Task: estimate the r2SCAN meta-GGA result for Nb5Ge3 in I4/mcm.
Answer: density 8.50 g/cm³, energy above competing phases 13 meV/atom, cohesive energy 6.02 eV/atom and states at Fermi level 0.45 per eV per atom
Measurements on Nb5Ge3 (I4/mcm) find a density of 8.55 g/cm³ (W5Si3 type, X-ray density).

Task: estimate the r²SCAN+U result for LiCu3MnTeO6 in C2.
Answer: density 5.40 g/cm³ and energy above competing phases 11 meV/atom

Task: estimate the r²SCAN+rVV10 result for BeSi2O5 in Aem2, orthorhombic.
Answer: density 2.65 g/cm³, energy above competing phases 39 meV/atom and cohesive energy 6.49 eV/atom

Q: What does r2SCAN meta-GGA give for FeB-type titanium monosilicide in Pnma, orthorhombic?
A: The density is 4.28 g/cm³, the cohesive energy is 5.47 eV/atom and the states at Fermi level is 0.244 per eV per atom.
Experiment gives it a density of 4.21 g/cm³ (X-ray).

Q: What does r2SCAN meta-GGA give for Ba3CS in P4/nmm?
A: The density is 3.71 g/cm³, the energy above competing phases is 23 meV/atom, the cohesive energy is 4.33 eV/atom and the states at Fermi level is 0.40 per eV per atom.

Q: What does r2SCAN meta-GGA give for the Mn-Fe-Al compound MnFe6Al3 in P2_1/m, monoclinic?
A: The density is 6.24 g/cm³, the energy above competing phases is 69 meV/atom, the cohesive energy is 4.35 eV/atom and the states at Fermi level is 0.49 per eV per atom.

Q: What does r2SCAN meta-GGA give for the Fe-Ga compound FeGa2 in Fddd, orthorhombic?
A: The density is 7.93 g/cm³ and the cohesive energy is 3.46 eV/atom.

Task: estimate the r2SCAN meta-GGA result for rhenium osmium boride (Re5Os4B) in P-6m2, hexagonal.
Answer: density 20.83 g/cm³, energy above competing phases 31 meV/atom, cohesive energy 7.65 eV/atom and states at Fermi level 0.52 per eV per atom

Task: estimate the r²SCAN+rVV10 result for HfNi4As4 in P21/m.
Answer: density 8.81 g/cm³, energy above competing phases 156 meV/atom, cohesive energy 4.66 eV/atom and states at Fermi level 0.40 per eV per atom

Task: estimate the r²SCAN+U result for CuCoB2O5 in P-1, triclinic.
Answer: density 4.23 g/cm³ and energy above competing phases 78 meV/atom

Q: What does r²SCAN+U give for vanadium technetium oxide (VTcO4) in I4_1md, tetragonal?
A: The density is 5.62 g/cm³, the energy above competing phases is -5 meV/atom and the states at Fermi level is 0.05 per eV per atom.

Task: estimate the r²SCAN+U result for NiFe2O4 in I212121.
Answer: density 5.29 g/cm³ and energy above competing phases 22 meV/atom
In experiments on NiFe2O4 (spinel, Fd-3m), the density is 5.38 g/cm³ (X-ray density).